| formula | case | theory | remark | shortest bond length Ge-Si [Å] | longest bond length Ge-Si [Å] | bond length Ge-Sn (to the adsorbate) [Å] |
|---|---|---|---|---|---|---|
| Si0.5Ge0.5(100), with OH on each dimer's Si and H on its Ge, on alternate sides of the row | surface Ge atom (bonded to 3 Si, and to Sn of the adsorbate; 1.5 Å below the adsorbate-free surface's top heavy atom) beside reacted Sn(NMe2)4 (turned into C8H26N4Sn (with H2 from the slab, on Ge)), coverage 0.82 per nm² | r2SCAN+rVV10 | one random arrangement of the alloy; other products may be lower | 2.43 | 2.52 | 2.72 |